Hf2TiMoSi4 [#47], at p = 12 GPa by DFT-r2SCAN -> density of states within about 0.2 eV of the Fermi level 0.517 states/eV per atom